First-principles data

Formula & Space group & System & Functional & Remark & Result \\
\hline
Mn segregated to a substitutional site at the Σ5 (210)[001] STGB in fcc Cu & - & 0.14 nm² of boundary per Mn atom, tensile test along the boundary normal at T = 0 K, in-plane lattice constants held fixed, 30-site bicrystal, shortest in-plane dimension 3.6 Å, boundary separation 12 Å & RPBE & not checked against measurements; usually a few % past an instability & ideal tensile strength (maximum normal stress) 15.0 GPa \\
ruthenium & P63/mmc & ordered substitutional alloy with Pb occupying 1/16 of the Ru sites, neutral Ru15Pb supercell, space group P-6m2, uniaxial tension along [0001], all other stress components relaxed & RPBE & not checked against measurements; earlier instabilities weren't tested; the pure host has one before its peak & ideal tensile strength σ_ideal at the first Cauchy stress maximum 25.4 GPa; engineering strain at the peak of the tensile stress–strain curve 12.5 %; solute-induced relative change in the host's ideal strength in tension -36.1 % \\
ruthenium dioxide & P42/mnm & rutile-type, [100] uniaxial tension, all other stress components relaxed & PBEsol & the same calculation in r2SCAN missed its lab check; in r2SCAN an instability sets in before the peak & ideal tensile strength σ_ideal at the first Cauchy stress maximum 46.6 GPa \\
magnesium fluoride & P42/mnm & rutile-type, [001] uniaxial tension, all other stress components relaxed & HSE06 on r2SCAN geometries & the same calculation in r2SCAN missed its lab check; in r2SCAN an instability sets in before the peak & ideal tensile strength estimated at the r2SCAN peak strain 22.9 GPa \\
niobium nitride & Fm-3m & constant hydrostatic P = 4 GPa, tension ∥ [111], other σij relaxed, σ and ε referenced to the state under P alone & RPBE & not checked against measurements; in r2SCAN the structure is unstable, or nearly so, even before it's strained; another distortion may set in much earlier; earlier instabilities weren't tested & ideal tensile strength σ_ideal at the first Cauchy stress maximum 94.6 GPa; engineering strain at the peak of the tensile stress–strain curve 52.5 % \\
ZnCu & Pm-3m & tensile loading in the [100] direction, uniaxial stress state & PBEsol & the same calculation in r2SCAN missed its lab check; so low a stress is rough, and there may be a later peak & ideal tensile strength σ_ideal at the first Cauchy stress maximum 0.56 GPa \\
BeO & P63mc & wurtzite structure, in tension along [10-10], other stresses relaxed & PBEsol & the same calculation in r2SCAN missed its lab check & ideal tensile strength σ_ideal at the first Cauchy stress maximum 39.7 GPa \\
aluminum arsenide & F-43m & constant hydrostatic P = 8 GPa, tension ∥ [100], other σij relaxed, σ and ε referenced to the state under P alone & HSE06 on r2SCAN geometries & not checked against measurements; a rough estimate, from a coarse k-mesh; in r2SCAN an instability sets in before the peak & ideal tensile strength estimated at the r2SCAN peak strain 32.1 GPa \\
the (112)[1-10] symmetric tilt grain boundary in C11b MoSi2 & - & pulled along its normal at 0 K with the lateral lattice held, 42-site bicrystal 4.5 Å across at its narrowest with boundaries 14 Å apart, 450 eV cutoff & RPBE & not checked against measurements; usually a few % past an instability & ideal tensile strength (maximum normal stress) 22.8 GPa \\
ZnS & F-43m & in tension along [100], other stresses relaxed & r2SCAN & this method missed its lab check; in r2SCAN an instability sets in before the peak & ideal tensile strength σ_ideal at the first Cauchy stress maximum 32.2 GPa; normalised ideal strength σid/E 0.539 \\
Si & P63/mmc & hexagonal-diamond structure, in tension along [10-10], other stresses relaxed & RPBE & the same calculation in r2SCAN missed its lab check & ideal tensile strength σ_ideal at the first Cauchy stress maximum 18.8 GPa \\
Co & P63/mmc & in tension along [2-1-13], other stresses relaxed & PBEsol & this method missed its lab check; in PBEsol an instability sets in before the peak & ideal tensile strength σ_ideal at the first Cauchy stress maximum 20.1 GPa; normalised ideal strength σid/E 0.062 \\
molybdenum & Im-3m & ordered substitutional alloy with Nb occupying 1/16 of the Mo sites, neutral Mo15Nb supercell, space group Pm-3m, uniaxial tension along [100], transverse stresses relaxed & r2SCAN & not checked against measurements; earlier instabilities weren't tested & ideal tensile strength σ_ideal at the first Cauchy stress maximum 31.0 GPa; engineering strain at the peak of the tensile stress–strain curve 12.5 % \\
a perfect crystal of CsCl-type IrAl & - & pulled normal to (112) at 0 K with the lateral lattice held and no shear, in its smallest cell, which allows no slip & PBEsol & not checked against measurements & ideal tensile strength (maximum normal stress) 34.4 GPa \\
Ga substituting for Ag at the Σ9 (221)[1-10] symmetric tilt grain boundary in fcc Ag & - & one Ga atom per 0.51 nm² of boundary, pulled along its normal at 0 K with the lateral lattice held, 80-site bicrystal 5.8 Å across at its narrowest with boundaries 14 Å apart & PBEsol & not checked against measurements; a rearranged structure's, as it gave way in part first, so it may depend much on the loading steps; usually a few % past an instability & ideal tensile strength (maximum normal stress) 9.1 GPa \\
TiN & Fm-3m & ordered alloy with Sc on 1 of 8 Ti sites, neutral Ti7ScN8 cell of symmetry Fm-3m, in tension along [100], other stresses relaxed & PBEsol & not checked against measurements; earlier instabilities weren't tested; the pure host has one before its peak & ideal tensile strength σ_ideal at the first Cauchy stress maximum 34.6 GPa; engineering strain at the peak of the tensile stress–strain curve 15 %; solute-induced relative change in the host's ideal strength in tension -2.6 % \\
BN & P63/mmc & layered hexagonal structure, in tension along [10-10], other stresses relaxed & HSE06 on r2SCAN+rVV10 geometries & the same calculation in r2SCAN+rVV10 missed its lab check & intrinsic tensile strength (estimate at the r2SCAN+rVV10 peak-stress strain) 94.9 GPa \\
tungsten carbide & P-6m2 & isostructural with WC, tensile axis [2-1-10], superposed isotropic pressure held at 8 GPa, remaining stresses relaxed, stress and strain with respect to the hydrostatically compressed crystal & RPBE & not checked against measurements & ideal tensile strength σ_ideal at the first Cauchy stress maximum 65.3 GPa; engineering strain at the peak of the tensile stress–strain curve 22.5 % \\
tungsten & Pm-3n & A15 structure, uniaxial tension along [100], all other stress components relaxed & RPBE & the same calculation in r2SCAN missed its lab check; in r2SCAN an instability sets in before the peak & ideal tensile strength σ_ideal at the first Cauchy stress maximum 44.6 GPa \\
Al3Ir & P63/mmc & Na3As structure, under uniaxial tensile stress along [2-1-10] & PBEsol & the same calculation in r2SCAN missed its lab check; in r2SCAN an instability sets in before the peak & ideal tensile strength σ_ideal at the first Cauchy stress maximum 21.3 GPa \\
gallium nitride & P63mc & ordered substitutional alloy with Ge occupying 1/8 of the Ga sites, B4 parent lattice, cell formula Ga7GeN8, cell symmetry P3m1, total charge 0, tensile axis [0001], uniaxial stress conditions & HSE06 on r2SCAN geometries & not checked against measurements; earlier instabilities weren't tested & ideal tensile strength estimated at the r2SCAN peak strain 27.4 GPa \\
germanium & Fd-3m & ordered substitutional alloy with Se occupying 1/16 of the Ge sites, neutral Ge15Se supercell, space group F-43m, uniaxial tension along [111], all other stress components relaxed & HSE06 on r2SCAN geometries & not checked against measurements; a rough estimate, from a coarse k-mesh; earlier instabilities weren't tested & ideal tensile strength estimated at the r2SCAN peak strain 10.7 GPa \\
rhenium & P63/mmc & tensile loading in the [2-1-10] direction, uniaxial stress state & RPBE & the same calculation in r2SCAN missed its lab check; in r2SCAN the structure is unstable, or nearly so, even before it's strained; the structure may change to another form before the highest stress; earlier instabilities weren't tested & ideal tensile strength σ_ideal at the first Cauchy stress maximum 20.8 GPa \\
PtSi & Pnma & MnP-type structure, axes b < a < c, in tension along [100], other stresses relaxed & r2SCAN & this method missed its lab check; in r2SCAN the structure is unstable, or nearly so, even before it's strained; earlier instabilities weren't tested & ideal tensile strength σ_ideal at the first Cauchy stress maximum 9.85 GPa \\
boron arsenide & F-43m & stretched along [111] with all other stress components relaxed to a constant 2 GPa hydrostatic tension, stress and strain in excess of their hydrostatic values & r2SCAN & not checked against measurements & ideal tensile strength σ_ideal at the first Cauchy stress maximum 26.0 GPa; engineering strain at the peak of the tensile stress–strain curve 14.1 % \\
Sn4Ni3 & C2/m & isotypic with Ni3Sn4 (b < c < a, β = 105°), stretched along [100] with all other stresses free to relax & r2SCAN & this method missed its lab check & ideal tensile strength σ_ideal at the first Cauchy stress maximum 12.4 GPa; normalised ideal strength σid/E 0.082 \\
ruthenium monosilicide & Pm-3m & constant hydrostatic P = 4 GPa, tension ∥ [111], other σij relaxed, σ and ε referenced to the state under P alone & PBEsol & not checked against measurements; in r2SCAN an instability sets in before the peak & ideal tensile strength σ_ideal at the first Cauchy stress maximum 23.9 GPa; engineering strain at the peak of the tensile stress–strain curve 27.5 % \\
nickel monoaluminide & Pm-3m & tensile loading in the [221] direction, uniaxial stress state & r2SCAN & this method missed its lab check; in r2SCAN an instability sets in before the peak & ideal tensile strength σ_ideal at the first Cauchy stress maximum 25.2 GPa; normalised ideal strength σid/E 0.094 \\
hafnium & P63/mmc & tensile loading in the [2-1-10] direction, uniaxial stress state & RPBE & the same calculation in r2SCAN missed its lab check & ideal tensile strength σ_ideal at the first Cauchy stress maximum 5.69 GPa \\